At the rev-vdW-DF2//r2SCAN+rVV10 level, F-substituted SrO-terminated tetragonal SrTiO₃(001), initially bare, with 9.9 O per nm² each swapped for 2 F (periodic surface cell, 1.21 nm² in area) (remark: a rebuilt layer, which a real surface needn't reach) shows a ΔV_vac relative to the unmodified surface, referenced to the bulk-like potential in the slab interior of 1.52 eV. According to r2SCAN+rVV10, a shorted capacitor of wurtzite AlN (0001) between Al(111) electrodes (8 cation planes thick, fcc Al strained to fit the film, abrupt single-domain model, polarized from bottom to top, with one N vacancy in the layer of cation plane 3 from the bottom, one per 58 Å², neutral cell, planes counted from the interface that the polarization points away from) (remark: not checked against measurements; an electrode reconstructed) has a layer-resolved density of states at EF for cation layer 7 of 0.0043 per eV per cation and a layer-resolved density of states at EF for cation layer 8 of 0.034 per eV per cation. According to LAK on r2SCAN geometries, Br-doped wurtzite CdS (P6₃mc) with Br on 2.78% of the S sites (5.5×10²⁰ cm⁻³) (non-SOC calculation, ordered array of charge-neutral dopants, undoped r2SCAN+rVV10 cell parameters) (remark: not checked against measurements) has a Fermi velocity relative to that of the undoped band, corrected for supercell zone folding of 0.99, a Bloch spectral weight of the unfolded band at the Fermi level EF of 99 %, a Br contribution to the band at the Fermi level of 1.3 % and a fraction of the band on the replaced host atom prior to doping, at the Fermi surface of 1.4 %. At the HSE06 level, interstitial H near the HfO₂–InAs(001) interface (In-terminated InAs) (7.1 Å into the InAs from interface 2, the lower cation-terminated (001) face of InAs against HfO2, bonded to 1 As at charge +1, bonded to 1 In at charge -1) (remark: one site in one model; one charge is only metastable; its depth differs with its charge; this method missed its lab check) shows an ε(+1/-1) − E_VBM, a-HfO₂ of 2.96 eV, a conduction band minimum of amorphous HfO₂ minus the (+1/-1) charge transition level of 2.60 eV, a (0/-1) charge transition level above the VBM of InAs of 0.41 eV, a trap depth below the InAs conduction band edge, 0/-1 transition of -0.16 eV, an ε(0/-1) − E_VBM, a-HfO₂ of 2.48 eV and a conduction band minimum of amorphous HfO₂ minus the (0/-1) charge transition level of 3.07 eV.